{"formula": "pair of neutral Ti and Sr atoms in vacuum", "case": "different orbitals for different spins, lowest state found", "xc": "scalar-relativistic r²SCAN", "⟨S²⟩(R = 1.2 Å)": 6.01, "⟨S²⟩(R = 1.3 Å)": 6.01, "⟨S²⟩(R = 1.4 Å)": 6.01, "⟨S²⟩(R = 1.5 Å)": 6.02, "⟨S²⟩(R = 1.6 Å)": 6.03, "⟨S²⟩(R = 1.8 Å)": 6.03}
{"formula": "wurtzite GaN", "sg": "P63mc", "case": "B on Ga's site next to interstitial N, charge +1, spin 1, about Cs symmetry, nucleus: Ga with 4 N at 1.93 to 1.96 Å, 4.27 Å from the atom with the most spin, mean of 2 alike", "xc": "DD-PBE0 on HSE06 geometries", "remark": "the isotropic part lacks core polarization", "gallium-69 contact hyperfine constant [MHz]": 20.5, "⁶⁹Ga anisotropic hyperfine parameter b (A∥ = a + 2b) [MHz]": 2.02}
{"formula": "amorphous In-Ga-Zn oxide (In:Ga:Zn = 3:1:1)", "case": "In atom (with a share of the trapped electrons; neighbours O at 2.10, 2.16, 2.16, 2.18 and 2.52 Å; nearest metal Ga at 3.19 Å; 2.14 Å from the defect) at an O vacancy (charge 0; the missing O was bonded to 3 In and 1 Ga; nearest metals In at 2.1 Å, In at 2.1 Å, Ga at 2.2 Å, In at 2.4 Å and In at 2.6 Å)", "xc": "DFT (r2SCAN)", "remark": "not checked against measurements; a learned potential made the glass; it may ionize in a larger cell; with the core hole its sign may differ", "ΔE_B(In 1s, initial state) with respect to the pristine-film In average [eV]": 0.23, "In 1s BE shift (initial state only, same atom, defective minus pristine) [eV]": 0.39}
{"formula": "P21/c-phase Hf0.5Zr0.5O2 with 6.25% of cation sites La, 3.12% of cation sites Ti and 1.56% of O sites vacant to compensate charge", "case": "zero stress, one Zr15Hf14La2TiO63 special quasirandom structure (SQS)", "xc": "r²SCAN+rVV10", "density [g/cm^3]": 7.661, "ω_eff of the polar phonons [cm^-1]": 332}
{"formula": "amorphous InGaZnO4 of low density (5.53 g/cm³)", "case": "O atom (bonded to 2 In and 1 Ga at 1.88 to 2.09 Å), defect-free, quenched sample 6", "xc": "DFT (r2SCAN)", "remark": "such values missed their lab check; a learned potential made the glass", "¹⁷O quadrupolar coupling constant C_Q [MHz]": 5.11, "quadrupole asymmetry parameter η": 0.52}
{"formula": "clean tungsten (110) surface", "case": "MoCl5 adsorbed on a full inhibitor layer of iodoethane (bound by EtI → C2H4* + I* + ½ H2; 2.7 per nm²), surface cell area 1.48 nm²", "xc": "transition-state theory on optB88-vdW//r²SCAN+rVV10", "remark": "not checked against measurements; it binds more strongly between the inhibitors; the adsorbed precursor is ionized, so this holds only at about one per cell; with estimated vibrations", "Arrhenius parameter E_a of molecular desorption at 400 °C [eV]": 1.43, "log10 of the molecular desorption rate constant in s⁻¹ at 250 °C": 3.0, "log10 of the molecular desorption rate constant in s⁻¹ at 400 °C": 6.1, "log10 of the molecular desorption rate constant in s⁻¹ at 550 °C": 8.1}
{"formula": "an extra Mg atom in densified amorphous SiO2", "case": "charge +2, mean over cells", "xc": "DFT (r2SCAN)", "remark": "the glass is a bond-switching model", "q_Bader(Mg) at the starting point of migration [e]": 1.79, "net spin moment at the start of migration [μ_B]": 0, "d_NN(Mg) in the initial state of migration [Å]": 2.01, "distortion energy of the amorphous matrix in the initial state of migration [eV]": 1.88}
{"formula": "pair of neutral Mg and In atoms in vacuum", "case": "lowest electronic state found, head-on collision, vs. center-of-mass energy", "xc": "scalar-relativistic ωB97M-V", "remark": "not checked against measurements", "turning-point distance for a collision energy of 1000 eV [Å]": 0.520, "turning-point distance for a collision energy of 3000 eV [Å]": 0.3498}
{"formula": "HfCp(NMe2)3 adsorbed on β-Si3N4(0001) with 6.0 F and 6.0 NH per nm²", "case": "coverage 0.67 per nm², intact", "xc": "ωB97M-V//r²SCAN+rVV10", "remark": "not checked against measurements", "binding energy to the surface (negative if bound) [eV]": -0.78}
{"formula": "surface reaction RuF5(ads) + H(ads) → RuF4(ads) + HF(ads) on Ru(0001)", "xc": "RPBE//rev-vdW-DF2", "remark": "this method puts whole depositions too far uphill", "ΔE_r (each adsorbed species calculated separately) [eV]": 0.33}
{"formula": "the reaction Al(CH3)2Cl* → Al(CH3)Cl* + CH3* on Al/Rh-terminated RhAl(110)", "xc": "harmonic transition-state theory on rev-vdW-DF2", "remark": "this method missed its lab check on barriers", "lg(k_fwd/s⁻¹) at 200 °C": 12.8, "lg(k_fwd/s⁻¹) at 300 °C": 12.7, "lg(k_fwd/s⁻¹) at 400 °C": 12.7, "log10 of the reverse reaction rate per site in s⁻¹ at unit coverages and 300 °C": 10.7, "base-10 logarithm of the reactive sticking coefficient at 300 °C": 0.0}
{"formula": "hafnium oxide", "sg": "P2_1/c", "case": "baddeleyite cell with a < b < c and β = 100°, tensile strain along [010] under uniaxial-stress conditions", "xc": "DFT (r2SCAN)", "[100] lateral strain at a longitudinal tensile strain of 1% [%]": -0.4, "[100] lateral strain at a longitudinal tensile strain of 2.5% [%]": -1.1, "[100] lateral strain at a longitudinal tensile strain of 5% [%]": -2.2, "[100] lateral strain at a longitudinal tensile strain of 7.5% [%]": -3.2, "[100] lateral strain at a longitudinal tensile strain of 8.8% [%]": -3.6, "[100] lateral strain at a longitudinal tensile strain of 10% [%]": -4.0}